Calculated properties

| Formula | Symmetry | System | Functional | Result |
|---|---|---|---|---|
| FeSb2Y6 | P-62m | tin at the antimony position (Sn_Sb), 25% Sn-doped | DFT-LDA | mean density of states in a window of roughly ±0.4 eV centred on EF 1.109 states/eV per atom; net spin magnetisation per cell 0.003 μ_B; max. atomic spin moment ms 0.005 μ_B |
| CoCu3Ti4 | I4mm | - | HSE12s | mean density of states in a window of roughly ±0.4 eV centred on EF 0.550 states/eV per atom |
| ordered Zr0.5Ti0.5Te2 | P2/m | tin at the titanium position (Sn_Ti), 1 of 4 replaced | r2SCAN+D3(BJ) | mean density of states in a window of roughly ±0.4 eV centred on EF 0.345 states/eV per atom |
| Ag3Al5GaLa3Pd3 | P2 | far configuration | GGA-PBEsol | mean density of states in a window of roughly ±0.4 eV centred on EF 0.662 states/eV per atom; pair interaction energy E_int (negative values indicate attraction) 0.011 eV |